Calculated properties

According to HSE06 at r²SCAN's lattice, Al on Si's site next to a vacancy of N in β-Si3N4 (P63/m) (charge -1, Cs symmetry) has a ⟨d(Al–N)⟩ over 3 N neighbors of the defect Al of 1.883 Å.